compound	space group	method	ΔHf [eV atom⁻¹]	experiment
NaZn2GaTe4	I-42m	r2SCANh	-0.64	-
Sr2Au6Ge3	R-3c	r²SCAN	-0.43	-
Sr3Pd3In	Cmcm	r²SCAN	-0.65	-
Rh2In2Sn	P-3m1	r2SCAN+rVV10	-0.49	-
CaY2S3	P-3m1	r²SCAN	-2.33	-
SrAg2GeS4	I-42m	HSE06	-0.85	-
CuAsO4	C2/c	r2SCAN+U	-1.00	-
Ca2Ni2Rh	Immm	r²SCAN	-0.24	-
BaMgPb	P4/nmm	r²SCAN	-0.65	-
Cs2PSe5	P-1	r2SCAN+rVV10	-0.78	-
La2ZnAs4	I-4m2	r²SCAN	-1.08	-
Er2Fe3Al	R-3m	r²SCAN	-0.18	-
Ca2YAu3	Cmcm	r2SCAN+rVV10	-0.85	-
BiSe2	C2/m	optB86b-vdW	-0.30	-
chalcopyrite AgInS2	I-42d	HSEsol	-0.55	-
Ga2GeSe	I-42d	r²SCAN	-0.35	-
rhombohedral antimony(III) telluride	R-3m	vdW-DF-cx	-0.12	formation enthalpy = -56.5 kJ/mol (rhombohedral, 298 K)
Mg2AsN3	Cmc21	rev-vdW-DF2	-0.61	-
Ho5S7	C2/m	r²SCAN	-2.40	-
SrLaTa2O3N3	R32	HSE06	-2.27	-
NaTi2O4	Pnma	r²SCAN	-3.05	-
Co2AlSi	Fm-3m	r²SCAN	-0.52	-
Ta2WRu	Fm-3m	r²SCAN	-0.32	-
AgZnInTe3	C2221	r2SCAN+rVV10	-0.39	-